Calculated properties

- zinc-blende aluminium phosphide: PBE effective mass of electrons 0.33 mₑ
- SnMgO2 (space group P4mm, tetragonal), at 4 GPa: PBE+D3(BJ) effective mass of electrons 0.44 mₑ
- MoSeTe (space group Pmmn, orthorhombic): PBE (remark: doubtful) effective mass of electrons 0.81 mₑ
- barium tin oxide (space group I4/m, tetragonal): r²SCAN effective mass of electrons 0.39 mₑ; vs expt.: BaSnO3 (Pm-3m): electron mass 0.4 m_e (film, 298 K, from thermopower versus carrier density, La-doped, thermopower modulation)
- titanium orthosilicate (space group Cmmm, orthorhombic): r2SCAN+D3(BJ) effective mass of electrons 0.92 mₑ
- ordered Ga0.5Al0.5As (space group P3m1, trigonal), +3.6% biaxial strain in the (0001) plane: LAK effective mass of electrons 0.15 mₑ
- Zn3SeTe2 (space group P3m1, trigonal), -1% biaxial strain in the (0001) plane: PBEsol effective mass of electrons 0.09 mₑ
- GeSi2N4 (space group Pm, monoclinic), -2% biaxial strain in the (001) plane: GFN1-xTB (tight binding) (remark: doubtful) effective mass of electrons 1.38 mₑ
- rutile titania: r²SCAN (remark: doubtful) effective mass of electrons 0.93 mₑ; vs expt.: TiO2 (anatase, I41/amd): electron mass 1 m_e (approximate)
- HgB2TiO6 (space group R-3, rhombohedral): PBEsol effective mass of electrons 1.02 mₑ
- WMoS2Se2 (space group Pm, monoclinic): LDA (remark: doubtful) effective mass of electrons 0.54 mₑ
- CdZnGa4O8 (space group C2/m), -1% biaxial strain in the (001) plane: PBE effective mass of electrons 0.19 mₑ